Calculated properties

Formula  Case  Functional  Remark  Result
RuO2/o-Hf0.5Zr0.5O2/RuO2 stack in short circuit ((001)-oriented Pca2_1 film, O-terminated (100) electrodes)  8 cation planes thick, ordered alloy, rutile RuO2 strained to fit the film, abrupt single-domain model, polarization counted from cubic fluorite, with 1/2 O removed for each outermost cation at its top interface, polarized away from the top interface, planes counted from the interface that the polarization points away from  r2SCAN+rVV10  not checked against measurements  mean QTAIM charge of the cations in cation plane 7 2.66 e; mean QTAIM charge of the cations in cation plane 8 2.61 e
capacitor at V = 0 (film: wurtzite ZnO (0001), both electrodes: TaC (111) with Ta termination)  8 cation planes thick, rock-salt TaC strained to fit the film, single domain, planes counted from the interface that the polarization points away from  r2SCAN+rVV10  not checked against measurements; an interface reacted  mean QTAIM charge of the cations in cation plane 7 0.91 e; mean QTAIM charge of the cations in cation plane 8 0.32 e
polar Pca2_1 ZrO2(111) slab between the (0001) faces of two ruthenium electrodes shorted together  8 cation planes thick, hcp Ru strained to fit the film, abrupt single-domain model, polarization counted from cubic fluorite, planes counted from the interface that the polarization points away from  r2SCAN+rVV10  not checked against measurements  mean QTAIM charge of the cations in cation plane 7 2.68 e; mean QTAIM charge of the cations in cation plane 8 2.52 e
polar Pca2_1 ZrO2(001) slab between the (110) faces of two tungsten electrodes shorted together  8 cation planes thick, bcc W strained to fit the film, abrupt single-domain model, polarization counted from cubic fluorite, with 1/2 O removed and 1/2 N added for each outermost cation at its top interface, polarized away from the top interface, planes counted from the interface that the polarization points away from  r2SCAN+rVV10  not checked against measurements  mean QTAIM charge of the cations in cation plane 7 2.67 e; mean QTAIM charge of the cations in cation plane 8 2.28 e
a shorted capacitor of polar (Pca21) HfO2 (001) between NiSi2(110) electrodes  8 cation planes thick, fluorite-type NiSi2 strained to fit the film, abrupt single-domain model, polarization counted from cubic fluorite, polarized from bottom to top, with one O moved from the film's outermost layer into the electrode at the top interface, one per 79 Å², neutral cell, planes counted from the interface that the polarization points away from  r2SCAN+rVV10  not checked against measurements  mean QTAIM charge of the cations in cation plane 7 2.65 e; mean QTAIM charge of the cations in cation plane 8 2.39 e
short-circuited LaNiO3(001)/wurtzite GaN(0001)/LaNiO3(001) capacitor with LaO-terminated electrodes  8 cation planes thick, cubic perovskite LaNiO3 strained to fit the film, single domain, planes counted from the interface that the polarization points away from  r2SCAN+rVV10  not checked against measurements; an electrode reconstructed; an interface reacted  mean QTAIM charge of the cations in cation plane 7 1.61 e; mean QTAIM charge of the cations in cation plane 8 1.45 e
tetragonal BaTiO3(001) thin film (space group P4mm) with vanadium (001) top and bottom electrodes shorted together  17 cation planes thick, ending in BaO, bcc V strained to fit the film, started as one domain, polarity named as it started, planes counted from the interface that the polarization points away from  r2SCAN+rVV10  not checked against measurements; the electrode is strained by up to 5.9%; the film split into two opposed domains, so its polarization and field are only means  mean QTAIM charge of the cations in cation plane 7 1.56 e; mean QTAIM charge of the cations in cation plane 8 2.26 e; mean QTAIM charge of the cations in cation plane 9 1.55 e; mean QTAIM charge of the cations in cation plane 10 2.25 e; mean QTAIM charge of the cations in cation plane 11 1.55 e; mean QTAIM charge of the cations in cation plane 12 2.25 e
wurtzite Al0.67Sc0.33N(0001) capacitor with short-circuited W(110) electrodes  8 cation planes thick, ordered alloy with zigzag chains of the rarer cation, bcc W strained to fit the film, abrupt single-domain model, with 1/3 N added for each outermost cation at its top interface, polarized toward the top interface, planes counted from the interface that the polarization points away from  r2SCAN+rVV10  not checked against measurements  mean QTAIM charge of the cations in cation plane 7 2.22 e; mean QTAIM charge of the cations in cation plane 8 2.14 e